Relaxed structures from a DFT study of C substituting for Si at the coincidence interface of C54 TiSi2(001) with N-terminated wurtzite AlN(000-1)

They can include metastable forms and reference structures, such as a clean host or a free molecule. Learned potentials proposed many of the starting structures, and made any amorphous part.

A periodic cell (Al36CN36Si53Ti27), relaxed in r2SCAN with the first 30 atoms held:
153
Lattice="9.5153 0 0 4.7153 8.2648 0 1.3035 1.5472 25.1302" pbc="T T T"
N 5.257 5.02 20.749
N 11.582 5.033 20.733
N 3.676 2.253 20.753
N 8.428 5.037 20.828
N 9.986 7.765 20.846
N 6.824 7.767 20.883
N 6.841 2.275 20.965
N 10.032 2.282 20.958
N 13.161 7.754 20.977
Al 5.184 3.232 21.401
Al 11.701 3.245 21.384
Al 13.188 5.826 21.388
Al 6.824 5.908 21.403
Al 10.04 5.924 21.361
Al 8.422 8.72 21.412
Al 8.44 3.239 21.493
Al 11.546 8.679 21.51
Al 14.779 8.69 21.547
Si 3.765 4.089 23.588
Si 6.241 5.48 23.874
Si 10.752 5.456 23.879
Si 8.463 9.466 23.87
Ti 6.246 2.646 23.952
Ti 10.914 2.659 24.007
Si 8.569 3.918 23.984
Ti 8.534 6.824 24.014
Ti 13.298 6.858 23.999
Si 6.066 8.249 24.015
Si 11.073 8.272 23.987
Si 13.356 9.537 24.123
Ti 10.819 3.172 0.847
Si 3.621 1.78 0.901
Ti 8.402 7.305 0.945
Si 1.377 0.441 0.956
Si 6.082 0.429 1.005
Si 8.421 1.774 1
Ti 6.053 3.175 0.954
Si 3.714 4.565 0.955
Si 8.474 4.571 0.964
Si 5.989 5.914 0.982
Si 10.768 5.915 0.996
Ti 13.178 7.299 1.095
Si 3.706 0.458 3.088
Si 1.24 1.796 3.068
Si 5.986 1.785 3.113
Ti 3.656 3.162 3.105
Ti 8.401 3.184 3.113
Si 10.824 4.533 3.086
Si 6.058 4.561 3.111
Si 3.604 5.869 3.148
Si 8.355 5.921 3.106
Ti 5.998 7.311 3.11
Ti 10.768 7.295 3.142
Si 8.449 0.455 3.151
Ti 2.448 1.117 5.228
Ti 7.21 1.104 5.242
Si 9.622 2.482 5.22
Si 7.176 3.849 5.241
Ti 9.582 5.227 5.231
Si 7.224 6.632 5.237
Si 4.768 7.954 5.246
Si 4.855 2.506 5.277
Si 2.41 3.842 5.264
Ti 4.83 5.224 5.253
Si 11.97 6.596 5.277
Si 9.527 7.993 5.262
Si 9.533 3.801 7.346
Si 9.415 6.614 7.33
Si 12.044 7.98 7.321
Ti 4.797 1.087 7.421
Ti 9.585 1.09 7.371
Si 2.493 2.52 7.388
Si 7.191 2.474 7.373
Si 4.747 3.821 7.414
Ti 7.133 5.248 7.389
Si 4.809 6.623 7.403
Si 7.078 7.982 7.361
Ti 11.912 5.234 7.543
Si 10.639 7.762 9.195
Si 8.252 1.687 9.428
Si 8.573 4.645 9.412
Ti 6.148 3.432 9.518
Ti 8.223 7.297 9.535
Si 3.514 1.696 9.603
Ti 10.744 3.176 9.575
C 11.764 5.163 9.604
Si 5.933 6.031 9.595
Ti 13.043 7.132 9.627
Si 5.944 8.589 9.56
Si 3.836 4.199 10.176
Ti 10.153 5.953 11.19
Ti 8.371 3.141 11.515
Si 7.396 5.583 11.509
Ti 11.697 8.8 11.484
Si 9.57 0.787 11.565
Si 9.051 8.683 11.655
Si 5.55 2.639 11.758
Si 11.545 3.773 11.819
Si 12.707 5.897 11.795
N 6.872 5.925 13.313
N 5.301 8.713 13.343
N 8.465 8.715 13.407
N 5.29 3.147 13.476
N 2.134 3.228 13.532
N 3.712 5.952 13.527
N 10.037 5.968 13.528
N 8.495 3.183 13.567
N 11.686 8.662 13.571
Al 6.873 7.765 13.886
Al 6.948 2.219 14.041
Al 3.699 2.262 14.036
Al 10.057 2.264 14.028
Al 5.31 5.012 13.958
Al 8.496 5.023 13.972
Al 10.087 7.759 14.01
Al 13.252 7.795 14.044
Al 11.581 5.088 14.102
N 6.852 7.774 15.829
N 10.065 2.246 15.926
N 3.706 2.261 15.921
N 6.888 2.261 15.943
N 5.296 5.012 15.873
N 8.441 5.025 15.911
N 10.031 7.796 15.931
N 13.237 7.782 15.939
N 11.627 5.031 15.977
Al 6.872 5.948 16.449
Al 2.114 3.18 16.485
Al 5.31 3.177 16.468
Al 8.467 3.187 16.477
Al 3.716 5.951 16.473
Al 10.012 5.96 16.463
Al 5.288 8.691 16.511
Al 8.432 8.68 16.462
Al 11.625 8.697 16.494
N 5.297 3.179 18.364
N 8.46 3.179 18.409
N 11.614 3.177 18.372
N 6.857 5.957 18.351
N 10.012 5.953 18.359
N 13.211 5.959 18.366
N 8.415 8.682 18.361
N 11.615 8.698 18.424
N 14.775 8.699 18.427
Al 3.696 2.258 18.889
Al 5.278 5.024 18.889
Al 8.44 5.029 18.923
Al 11.607 5.031 18.862
Al 10.009 7.776 18.936
Al 6.872 2.269 18.99
Al 10.045 2.27 19.002
Al 6.843 7.773 18.975
Al 13.192 7.771 19.009

A periodic cell (Al36CN36Si53Ti27), relaxed in r2SCAN with the first 30 atoms held:
153
Lattice="9.5153 0 0 4.7153 8.2648 0 1.3035 1.5472 25.1302" pbc="T T T"
N 5.257 5.02 20.749
N 11.582 5.033 20.733
N 3.676 2.253 20.753
N 8.428 5.037 20.828
N 9.986 7.765 20.846
N 6.824 7.767 20.883
N 6.841 2.275 20.965
N 10.032 2.282 20.958
N 13.161 7.754 20.977
Al 5.184 3.232 21.401
Al 11.701 3.245 21.384
Al 13.188 5.826 21.388
Al 6.824 5.908 21.403
Al 10.04 5.924 21.361
Al 8.422 8.72 21.412
Al 8.44 3.239 21.493
Al 11.546 8.679 21.51
Al 14.779 8.69 21.547
Si 3.765 4.089 23.588
Si 6.241 5.48 23.874
Si 10.752 5.456 23.879
Si 8.463 9.466 23.87
Ti 6.246 2.646 23.952
Ti 10.914 2.659 24.007
Si 8.569 3.918 23.984
Ti 8.534 6.824 24.014
Ti 13.298 6.858 23.999
Si 6.066 8.249 24.015
Si 11.073 8.272 23.987
Si 13.356 9.537 24.123
Ti 10.86 3.206 0.848
Si 3.664 1.813 0.918
Ti 8.442 7.341 0.948
Si 1.416 0.475 0.955
Si 6.126 0.464 1.011
Si 8.461 1.811 1.007
Ti 6.094 3.212 0.962
Si 3.756 4.602 0.956
Si 8.514 4.61 0.962
Si 10.806 5.948 1.01
Si 6.026 5.954 0.991
Ti 13.217 7.335 1.097
Si 3.805 0.494 3.098
Si 1.338 1.839 3.076
Si 6.085 1.825 3.138
Ti 3.76 3.194 3.119
Ti 8.499 3.227 3.118
Si 6.15 4.612 3.118
Si 10.929 4.565 3.086
Si 8.447 5.964 3.115
Ti 6.099 7.359 3.121
Si 8.541 0.492 3.156
Si 3.706 5.912 3.161
Ti 10.862 7.34 3.161
Ti 2.573 1.166 5.241
Si 9.745 2.542 5.231
Si 7.293 3.919 5.237
Ti 9.705 5.294 5.224
Si 7.356 6.713 5.245
Ti 7.339 1.172 5.268
Si 4.99 2.536 5.322
Si 2.539 3.872 5.266
Ti 4.944 5.275 5.279
Si 12.107 6.655 5.259
Si 4.892 8.039 5.256
Si 9.646 8.078 5.313
Ti 9.757 1.158 7.399
Si 2.678 2.568 7.407
Si 7.368 2.621 7.356
Si 4.914 3.87 7.448
Si 9.723 3.918 7.355
Ti 7.321 5.322 7.385
Ti 12.141 5.285 7.41
Si 4.995 6.719 7.38
Si 9.687 6.658 7.351
Si 12.094 8.05 7.386
Si 7.315 8.057 7.416
Ti 5.062 1.142 7.627
C 11.414 8.495 9.139
Si 8.311 1.818 9.418
Si 8.643 4.688 9.448
Si 10.911 6.18 9.403
Ti 10.796 3.103 9.517
Si 6.108 6.096 9.515
Ti 13.287 7.388 9.524
Ti 6.246 3.434 9.595
Ti 8.513 7.362 9.585
Si 6.152 8.637 9.607
Si 3.869 4.656 9.707
Si 3.608 1.951 9.786
Ti 11.478 8.586 11.19
Si 9.55 0.811 11.505
Ti 8.495 3.245 11.502
Si 7.287 5.544 11.532
Ti 9.837 5.755 11.57
Si 5.322 2.588 11.692
Si 12.525 5.957 11.658
Si 8.868 8.73 11.684
Si 11.379 3.731 11.774
N 6.747 5.907 13.322
N 5.193 8.699 13.312
N 5.22 3.102 13.435
N 3.609 5.93 13.413
N 8.374 8.684 13.431
N 2.074 3.2 13.491
N 11.563 8.65 13.484
N 8.39 3.138 13.566
N 9.921 5.953 13.645
Al 5.196 4.987 13.916
Al 6.76 7.742 13.885
Al 3.626 2.24 14.027
Al 6.857 2.177 14.036
Al 9.973 2.241 14.008
Al 8.359 4.979 13.999
Al 10.007 7.766 14.048
Al 13.133 7.777 13.972
Al 11.516 5.06 14.067
N 5.216 4.994 15.842
N 6.781 7.76 15.825
N 3.643 2.247 15.912
N 6.82 2.236 15.936
N 10.006 2.233 15.91
N 8.357 4.997 15.925
N 9.967 7.79 15.948
N 13.162 7.766 15.89
N 11.574 5.01 15.95
Al 6.795 5.932 16.443
Al 9.951 5.937 16.437
Al 5.247 3.164 16.46
Al 8.403 3.163 16.474
Al 11.571 3.166 16.478
Al 13.167 5.94 16.458
Al 8.365 8.669 16.465
Al 11.567 8.68 16.499
Al 14.732 8.675 16.491
N 6.816 5.949 18.346
N 9.979 5.941 18.344
N 5.262 3.173 18.357
N 8.424 3.166 18.406
N 11.579 3.169 18.367
N 13.175 5.953 18.354
N 8.376 8.675 18.362
N 11.582 8.688 18.423
N 14.735 8.689 18.414
Al 3.665 2.251 18.888
Al 5.244 5.017 18.888
Al 8.408 5.021 18.916
Al 11.574 5.024 18.86
Al 9.977 7.764 18.931
Al 6.84 2.261 18.99
Al 10.014 2.26 19
Al 6.807 7.766 18.972
Al 13.161 7.762 19.01

A periodic cell (Al36CN36Si53Ti27), relaxed in r2SCAN with the first 30 atoms held:
153
Lattice="9.5153 0 0 4.7153 8.2648 0 1.3035 1.5472 25.1302" pbc="T T T"
N 5.257 5.02 20.749
N 11.582 5.033 20.733
N 3.676 2.253 20.753
N 8.428 5.037 20.828
N 9.986 7.765 20.846
N 6.824 7.767 20.883
N 6.841 2.275 20.965
N 10.032 2.282 20.958
N 13.161 7.754 20.977
Al 5.184 3.232 21.401
Al 11.701 3.245 21.384
Al 13.188 5.826 21.388
Al 6.824 5.908 21.403
Al 10.04 5.924 21.361
Al 8.422 8.72 21.412
Al 8.44 3.239 21.493
Al 11.546 8.679 21.51
Al 14.779 8.69 21.547
Si 3.765 4.089 23.588
Si 6.241 5.48 23.874
Si 10.752 5.456 23.879
Si 8.463 9.466 23.87
Ti 6.246 2.646 23.952
Ti 10.914 2.659 24.007
Si 8.569 3.918 23.984
Ti 8.534 6.824 24.014
Ti 13.298 6.858 23.999
Si 6.066 8.249 24.015
Si 11.073 8.272 23.987
Si 13.356 9.537 24.123
Ti 10.884 3.258 0.846
Si 1.44 0.529 0.947
Si 3.686 1.867 0.898
Ti 6.12 3.275 0.946
Si 3.779 4.66 0.938
Ti 8.468 7.393 0.939
Si 6.138 0.522 0.986
Si 8.49 1.873 1
Si 8.537 4.661 0.958
Si 6.056 6.014 0.985
Si 10.828 5.998 0.996
Ti 13.241 7.395 1.087
Si 3.827 0.563 3.068
Si 8.585 0.562 3.138
Si 1.364 1.905 3.077
Si 6.122 1.897 3.089
Ti 3.774 3.275 3.075
Ti 8.531 3.292 3.114
Si 10.946 4.64 3.082
Si 6.186 4.677 3.1
Si 3.735 5.983 3.141
Si 8.49 6.031 3.114
Ti 6.133 7.422 3.112
Ti 10.904 7.409 3.112
Ti 2.638 1.283 5.229
Ti 7.38 1.292 5.213
Si 5.039 2.707 5.191
Si 9.807 2.661 5.245
Si 2.58 4.007 5.241
Si 7.347 4.03 5.241
Ti 4.997 5.41 5.242
Ti 9.753 5.388 5.241
Si 7.406 6.804 5.249
Si 12.145 6.78 5.228
Si 4.95 8.148 5.245
Si 9.696 8.13 5.204
Ti 4.995 1.329 7.257
Si 12.162 8.166 7.297
Ti 9.824 1.265 7.406
Si 2.669 2.685 7.421
Si 7.428 2.681 7.351
Si 4.976 4.026 7.376
Si 9.798 4.031 7.436
Ti 7.393 5.414 7.404
Ti 12.178 5.431 7.388
Si 5.06 6.821 7.367
Si 9.771 6.809 7.361
Si 7.344 8.17 7.4
Si 6.19 0.686 9.225
Si 8.59 1.99 9.431
Si 3.963 2.26 9.472
Si 8.714 4.738 9.534
Si 6.153 6.183 9.528
Si 10.978 6.269 9.456
Ti 13.364 7.527 9.503
Ti 6.282 3.481 9.565
Si 3.885 4.812 9.636
Ti 8.592 7.507 9.561
Ti 11.043 3.421 9.655
Si 6.131 8.778 9.677
C 2.954 1.109 10.544
Ti 11.474 8.384 11.474
Si 9.356 0.744 11.628
Ti 8.299 3.162 11.631
Si 7.265 5.536 11.568
Ti 9.839 5.766 11.63
Si 12.501 5.938 11.61
Si 5.573 2.52 11.744
Si 8.85 8.769 11.81
N 3.593 5.815 13.375
N 6.745 5.866 13.351
N 5.15 8.624 13.358
N 5.228 3.048 13.46
N 8.368 8.617 13.514
N 8.375 3.093 13.62
N 9.934 5.849 13.63
N 11.525 8.544 13.617
N 2.034 3.099 13.708
Al 5.184 4.916 13.928
Al 6.733 7.707 13.934
Al 13.114 7.66 14.017
Al 6.838 2.102 14.089
Al 3.582 2.219 14.07
Al 10.001 2.198 14.051
Al 8.348 4.928 14.053
Al 11.531 4.888 14.063
Al 9.969 7.665 14.125
N 5.211 4.948 15.858
N 6.765 7.716 15.861
N 13.154 7.695 15.924
N 3.673 2.185 15.97
N 6.812 2.183 15.975
N 9.955 2.163 15.972
N 8.353 4.954 15.957
N 11.567 4.986 15.976
N 9.947 7.715 16.001
Al 11.561 3.113 16.416
Al 5.244 3.117 16.485
Al 8.393 3.109 16.506
Al 3.64 5.882 16.483
Al 6.783 5.892 16.464
Al 9.957 5.877 16.481
Al 8.357 8.625 16.494
Al 11.559 8.62 16.511
Al 14.71 8.625 16.521
N 8.414 3.142 18.433
N 11.573 3.139 18.353
N 5.263 3.15 18.38
N 6.812 5.922 18.362
N 9.973 5.907 18.376
N 13.173 5.92 18.375
N 8.371 8.643 18.389
N 11.578 8.657 18.438
N 14.726 8.654 18.441
Al 3.654 2.232 18.877
Al 5.241 4.992 18.893
Al 8.401 4.995 18.923
Al 11.572 4.985 18.855
Al 9.971 7.737 18.934
Al 6.834 2.235 18.994
Al 10.015 2.239 18.987
Al 6.802 7.741 18.978
Al 13.155 7.733 19.015

A periodic cell (Al36CN36Si53Ti27), relaxed in r2SCAN with the first 30 atoms held:
153
Lattice="9.5153 0 0 4.7153 8.2648 0 1.3035 1.5472 25.1302" pbc="T T T"
N 5.257 5.02 20.749
N 11.582 5.033 20.733
N 3.676 2.253 20.753
N 8.428 5.037 20.828
N 9.986 7.765 20.846
N 6.824 7.767 20.883
N 6.841 2.275 20.965
N 10.032 2.282 20.958
N 13.161 7.754 20.977
Al 5.184 3.232 21.401
Al 11.701 3.245 21.384
Al 13.188 5.826 21.388
Al 6.824 5.908 21.403
Al 10.04 5.924 21.361
Al 8.422 8.72 21.412
Al 8.44 3.239 21.493
Al 11.546 8.679 21.51
Al 14.779 8.69 21.547
Si 3.765 4.089 23.588
Si 6.241 5.48 23.874
Si 10.752 5.456 23.879
Si 8.463 9.466 23.87
Ti 6.246 2.646 23.952
Ti 10.914 2.659 24.007
Si 8.569 3.918 23.984
Ti 8.534 6.824 24.014
Ti 13.298 6.858 23.999
Si 6.066 8.249 24.015
Si 11.073 8.272 23.987
Si 13.356 9.537 24.123
Ti 10.808 3.149 0.84
Si 3.613 1.758 0.876
Ti 6.042 3.157 0.944
Si 3.703 4.55 0.933
Ti 8.393 7.277 0.933
Si 1.366 0.417 0.952
Si 6.07 0.407 0.988
Si 8.414 1.752 0.995
Si 8.457 4.546 0.959
Si 5.98 5.897 0.975
Si 10.76 5.887 0.978
Ti 13.168 7.282 1.081
Si 3.689 0.424 3.062
Si 8.431 0.422 3.145
Si 1.22 1.771 3.061
Si 5.99 1.756 3.09
Ti 3.648 3.129 3.053
Ti 8.39 3.157 3.104
Si 6.047 4.536 3.097
Si 10.811 4.505 3.054
Si 3.592 5.844 3.113
Si 8.345 5.896 3.092
Ti 5.987 7.29 3.105
Ti 10.754 7.269 3.096
Ti 2.437 1.055 5.202
Ti 7.193 1.076 5.234
Si 9.603 2.448 5.242
Si 4.844 2.453 5.208
Si 2.389 3.75 5.174
Si 7.142 3.802 5.228
Ti 4.798 5.187 5.216
Ti 9.563 5.167 5.192
Si 7.197 6.578 5.228
Si 11.962 6.592 5.192
Si 4.75 7.938 5.25
Si 9.509 7.945 5.191
Ti 11.934 5.15 7.238
Ti 4.763 1.051 7.349
Si 4.73 3.788 7.332
Si 9.507 6.576 7.266
Si 7.103 7.938 7.339
Si 11.905 7.927 7.337
Ti 9.557 1.055 7.399
Si 2.442 2.444 7.37
Si 7.18 2.449 7.383
Si 9.477 3.811 7.411
Ti 7.133 5.195 7.38
Si 4.786 6.556 7.378
Si 10.716 5.786 9.208
Si 3.487 4.268 9.393
Ti 8.344 7.32 9.439
Si 10.701 8.507 9.414
Si 8.228 1.691 9.481
Ti 5.966 3.261 9.492
Si 5.978 6.045 9.51
Ti 13.057 7.209 9.536
Si 3.603 1.759 9.647
Ti 10.644 3.019 9.606
Si 6.004 8.551 9.58
Si 8.35 4.7 9.675
C 4.564 5.328 10.511
Ti 10.157 6.23 11.497
Si 9.647 0.828 11.594
Ti 8.324 3.063 11.6
Ti 11.781 8.83 11.631
Si 9.108 8.652 11.711
Si 5.569 2.584 11.808
Si 11.405 3.794 11.773
Si 12.857 5.868 11.788
N 5.322 8.747 13.378
N 5.274 3.171 13.498
N 2.122 3.27 13.499
N 3.731 5.967 13.529
N 8.462 8.749 13.452
N 8.481 3.241 13.583
N 6.888 5.954 13.648
N 10.044 5.984 13.58
N 11.706 8.681 13.682
Al 10.053 2.301 14.045
Al 5.354 5.043 14.008
Al 6.886 7.756 13.954
Al 3.684 2.293 14.051
Al 6.929 2.259 14.088
Al 8.441 5.086 14.072
Al 11.609 5.099 14.126
Al 10.078 7.805 14.069
Al 13.287 7.806 14.085
N 3.696 2.287 15.939
N 10.061 2.273 15.941
N 5.262 5.009 15.939
N 6.852 7.838 15.907
N 6.888 2.289 15.981
N 8.477 5.026 15.991
N 11.636 5.05 15.995
N 10.027 7.812 15.975
N 13.254 7.791 15.975
Al 6.866 5.971 16.402
Al 2.111 3.199 16.506
Al 5.298 3.196 16.498
Al 8.472 3.203 16.517
Al 3.722 5.962 16.512
Al 10.024 5.974 16.501
Al 5.295 8.719 16.543
Al 8.426 8.709 16.494
Al 11.633 8.713 16.502
N 6.857 5.968 18.347
N 5.296 3.182 18.39
N 8.461 3.184 18.44
N 11.613 3.188 18.389
N 10.022 5.967 18.388
N 13.207 5.972 18.397
N 8.422 8.698 18.389
N 11.619 8.709 18.436
N 14.772 8.716 18.455
Al 3.697 2.267 18.896
Al 5.286 5.035 18.882
Al 8.434 5.044 18.914
Al 11.61 5.041 18.872
Al 10.013 7.789 18.939
Al 6.871 2.275 18.994
Al 10.046 2.28 19.013
Al 6.845 7.776 18.967
Al 13.193 7.782 19.015

A periodic cell (Al36CN36Si53Ti27), relaxed in r2SCAN with the first 30 atoms held:
153
Lattice="9.5153 0 0 4.7153 8.2648 0 1.3035 1.5472 25.1302" pbc="T T T"
N 5.257 5.02 20.749
N 11.582 5.033 20.733
N 3.676 2.253 20.753
N 8.428 5.037 20.828
N 9.986 7.765 20.846
N 6.824 7.767 20.883
N 6.841 2.275 20.965
N 10.032 2.282 20.958
N 13.161 7.754 20.977
Al 5.184 3.232 21.401
Al 11.701 3.245 21.384
Al 13.188 5.826 21.388
Al 6.824 5.908 21.403
Al 10.04 5.924 21.361
Al 8.422 8.72 21.412
Al 8.44 3.239 21.493
Al 11.546 8.679 21.51
Al 14.779 8.69 21.547
Si 3.765 4.089 23.588
Si 6.241 5.48 23.874
Si 10.752 5.456 23.879
Si 8.463 9.466 23.87
Ti 6.246 2.646 23.952
Ti 10.914 2.659 24.007
Si 8.569 3.918 23.984
Ti 8.534 6.824 24.014
Ti 13.298 6.858 23.999
Si 6.066 8.249 24.015
Si 11.073 8.272 23.987
Si 13.356 9.537 24.123
Ti 10.845 3.19 0.833
Si 1.401 0.457 0.944
Si 3.649 1.802 0.879
Ti 6.081 3.203 0.945
Si 3.737 4.593 0.93
Ti 8.429 7.322 0.929
Si 6.099 0.455 0.983
Si 8.454 1.798 0.996
Si 8.497 4.592 0.954
Si 6.019 5.942 0.979
Si 10.792 5.93 0.98
Ti 13.203 7.325 1.082
Si 3.768 0.479 3.046
Si 8.516 0.474 3.139
Si 1.304 1.821 3.053
Si 6.067 1.808 3.083
Ti 3.723 3.187 3.051
Ti 8.469 3.208 3.1
Si 6.131 4.587 3.101
Si 10.884 4.553 3.053
Si 3.679 5.898 3.123
Si 8.426 5.947 3.089
Ti 6.069 7.336 3.103
Ti 10.844 7.319 3.092
Ti 2.546 1.134 5.189
Ti 7.292 1.152 5.216
Si 9.717 2.515 5.213
Si 4.951 2.569 5.185
Si 2.494 3.868 5.181
Si 7.26 3.87 5.248
Ti 9.661 5.245 5.199
Ti 4.908 5.271 5.225
Si 12.056 6.644 5.202
Si 7.309 6.651 5.23
Si 4.864 8.013 5.244
Si 9.599 7.991 5.165
Ti 4.915 1.145 7.234
Si 2.585 2.533 7.316
Si 4.89 3.869 7.349
Ti 12.103 5.252 7.333
Si 9.664 6.657 7.302
Si 12.05 7.995 7.285
Ti 9.704 1.131 7.389
Si 7.356 2.501 7.41
Si 9.668 3.883 7.365
Ti 7.274 5.271 7.387
Si 4.931 6.659 7.363
Si 7.24 8.023 7.367
Si 10.857 8.798 9.223
Si 3.828 2.04 9.333
Si 10.85 5.886 9.338
Ti 10.841 3.094 9.507
Si 8.58 4.622 9.474
Ti 13.164 7.279 9.478
Ti 8.499 7.373 9.52
Si 6.069 8.555 9.524
Ti 6.167 3.349 9.558
Si 6.05 6.07 9.568
Si 8.506 1.644 9.674
Si 3.714 4.513 9.781
C 2.803 0.988 10.494
Ti 9.825 5.819 11.548
Ti 11.571 8.762 11.537
Ti 8.418 3.249 11.606
Si 7.247 5.557 11.585
Si 12.532 6.014 11.716
Si 5.487 2.63 11.801
Si 11.411 3.79 11.774
Si 8.79 8.802 11.764
N 6.774 5.915 13.371
N 2.098 3.228 13.49
N 5.237 3.151 13.524
N 3.619 5.944 13.458
N 8.389 8.693 13.506
N 8.445 3.155 13.591
N 5.221 8.703 13.624
N 11.586 8.651 13.588
N 9.938 5.963 13.653
Al 5.206 5.02 13.977
Al 6.745 7.775 13.976
Al 6.877 2.21 14.082
Al 10.025 2.204 14.063
Al 3.636 2.268 14.071
Al 8.384 5.003 14.056
Al 11.533 5.07 14.103
Al 10.003 7.766 14.11
Al 13.213 7.8 14.057
N 5.23 5.016 15.893
N 6.83 7.745 15.915
N 3.654 2.259 15.951
N 6.845 2.251 15.973
N 10.024 2.279 15.974
N 8.376 5.005 15.962
N 11.585 5.02 15.983
N 9.981 7.794 15.995
N 13.148 7.758 15.974
Al 5.262 3.177 16.481
Al 8.428 3.174 16.516
Al 11.583 3.182 16.517
Al 6.815 5.94 16.491
Al 9.967 5.944 16.475
Al 13.173 5.949 16.502
Al 5.233 8.685 16.463
Al 8.38 8.675 16.505
Al 11.581 8.686 16.533
N 5.272 3.177 18.375
N 8.431 3.173 18.438
N 11.593 3.177 18.398
N 6.827 5.946 18.383
N 9.987 5.945 18.371
N 13.182 5.951 18.388
N 8.391 8.683 18.394
N 14.744 8.695 18.42
N 11.586 8.697 18.453
Al 3.675 2.257 18.895
Al 5.251 5.018 18.896
Al 8.415 5.024 18.93
Al 11.582 5.028 18.872
Al 9.984 7.771 18.941
Al 6.846 2.266 19
Al 10.023 2.259 18.998
Al 6.811 7.773 18.97
Al 13.174 7.77 19.006

A periodic cell (Al36CN36Si53Ti27), relaxed in r2SCAN with the first 30 atoms held:
153
Lattice="9.5153 0 0 4.7153 8.2648 0 1.3035 1.5472 25.1302" pbc="T T T"
N 5.257 5.02 20.749
N 11.582 5.033 20.733
N 3.676 2.253 20.753
N 8.428 5.037 20.828
N 9.986 7.765 20.846
N 6.824 7.767 20.883
N 6.841 2.275 20.965
N 10.032 2.282 20.958
N 13.161 7.754 20.977
Al 5.184 3.232 21.401
Al 11.701 3.245 21.384
Al 13.188 5.826 21.388
Al 6.824 5.908 21.403
Al 10.04 5.924 21.361
Al 8.422 8.72 21.412
Al 8.44 3.239 21.493
Al 11.546 8.679 21.51
Al 14.779 8.69 21.547
Si 3.765 4.089 23.588
Si 6.241 5.48 23.874
Si 10.752 5.456 23.879
Si 8.463 9.466 23.87
Ti 6.246 2.646 23.952
Ti 10.914 2.659 24.007
Si 8.569 3.918 23.984
Ti 8.534 6.824 24.014
Ti 13.298 6.858 23.999
Si 6.066 8.249 24.015
Si 11.073 8.272 23.987
Si 13.356 9.537 24.123
Ti 10.784 3.106 0.843
Si 3.587 1.714 0.881
Si 3.677 4.505 0.947
Ti 8.367 7.232 0.937
Si 1.342 0.373 0.958
Si 6.047 0.36 0.999
Si 8.388 1.707 1.001
Ti 6.013 3.108 0.954
Si 8.433 4.498 0.963
Si 5.953 5.845 0.979
Si 10.735 5.844 0.981
Ti 13.142 7.234 1.092
Si 3.651 0.368 3.075
Si 1.184 1.714 3.062
Si 5.946 1.697 3.112
Ti 3.611 3.07 3.075
Ti 8.348 3.102 3.117
Si 10.774 4.448 3.062
Si 6.005 4.479 3.119
Si 3.554 5.785 3.135
Si 8.299 5.837 3.092
Ti 5.944 7.232 3.113
Ti 10.715 7.21 3.113
Si 8.387 0.368 3.165
Ti 2.379 0.963 5.214
Si 9.541 2.341 5.235
Si 2.333 3.666 5.187
Ti 9.504 5.082 5.193
Si 7.144 6.492 5.231
Si 11.9 6.501 5.226
Si 9.448 7.854 5.21
Ti 7.132 0.986 5.265
Si 4.792 2.366 5.25
Si 7.082 3.707 5.256
Ti 4.739 5.087 5.259
Si 4.686 7.834 5.268
Si 9.446 3.695 7.344
Ti 11.884 5.035 7.274
Si 9.433 6.466 7.291
Ti 4.698 0.937 7.384
Ti 9.479 0.963 7.41
Si 2.388 2.341 7.372
Si 7.079 2.346 7.45
Si 4.691 3.68 7.436
Ti 7.045 5.114 7.399
Si 4.727 6.472 7.417
Si 7.012 7.822 7.354
Si 11.825 7.824 7.375
Si 10.676 5.685 9.237
Si 8.249 4.381 9.427
Si 8.161 1.635 9.542
Si 3.396 4.116 9.5
Ti 8.226 7.115 9.496
Si 10.603 8.378 9.455
Si 5.927 8.464 9.542
Si 3.481 1.563 9.621
Ti 10.588 2.907 9.569
Ti 12.994 7.137 9.572
Ti 5.828 2.951 9.666
Si 5.938 5.87 9.654
C 4.436 5.247 10.568
Ti 10.14 6.269 11.5
Si 9.611 0.831 11.575
Ti 8.567 3.225 11.626
Si 7.555 5.675 11.603
Si 9.079 8.662 11.598
Ti 11.743 8.866 11.622
Si 11.289 3.844 11.755
Si 12.787 5.901 11.819
N 6.933 6.013 13.337
N 5.329 8.775 13.358
N 8.485 8.826 13.359
N 2.141 3.312 13.467
N 3.741 6.023 13.53
N 8.524 3.244 13.61
N 5.362 3.254 13.65
N 11.7 8.802 13.614
N 10.098 6.077 13.655
Al 6.915 7.856 13.899
Al 3.784 2.391 13.974
Al 5.359 5.051 13.973
Al 8.536 5.099 14.027
Al 10.091 7.898 14.047
Al 10.104 2.32 14.052
Al 6.902 2.371 14.113
Al 11.636 5.134 14.132
Al 13.269 7.872 14.06
N 6.878 7.838 15.838
N 3.698 2.315 15.908
N 10.091 2.301 15.941
N 5.319 5.12 15.913
N 8.465 5.081 15.941
N 13.25 7.842 15.949
N 6.931 2.318 16.007
N 11.661 5.078 15.998
N 10.045 7.879 15.958
Al 5.315 3.246 16.405
Al 2.141 3.224 16.499
Al 8.495 3.238 16.505
Al 3.743 6.013 16.496
Al 6.891 6.014 16.47
Al 10.041 6.024 16.459
Al 5.308 8.743 16.518
Al 8.442 8.757 16.472
Al 11.646 8.762 16.517
N 5.301 3.214 18.346
N 8.48 3.214 18.43
N 11.625 3.209 18.385
N 6.874 5.994 18.37
N 10.028 5.989 18.361
N 13.219 5.998 18.386
N 8.424 8.717 18.372
N 11.627 8.729 18.444
N 14.786 8.73 18.434
Al 3.712 2.292 18.884
Al 5.288 5.048 18.879
Al 8.455 5.062 18.923
Al 11.617 5.062 18.861
Al 10.017 7.807 18.934
Al 6.874 2.305 18.972
Al 10.058 2.298 19.005
Al 6.854 7.803 18.978
Al 13.201 7.801 19.016
